According to r²SCAN, Pb substituting for Rh in KRhTe2 (R-3m) (1 in 7) has a substitution energy E_sub of 0.9 eV. According to HSE, HfLi2K2Se4 (C2/m) has an E_f of -1.5 eV/atom. At the r²SCAN level, ordered GeMgSe0.5STe0.5 (Cm) shows a lowest photon energy hν with α ≥ 10 μm⁻¹ of 1.874 eV, an optical reflectance for 589 nm light of 45.77 %, an index of refraction n for 589 nm light of 4.884, an extinction coefficient κ (λ = 589 nm) of 1.185, an index of refraction n for 193 nm light of 1.683 and an extinction coefficient κ (λ = 193 nm) of 2.015. According to HSE, the (111) facet of OsBa2H6 (Fm-3m) (t_film = 18.4 Å) has a vertical distance between the film's topmost and bottommost nuclei of 16.14 angstrom and a minimum interatomic distance of 1.736 angstrom.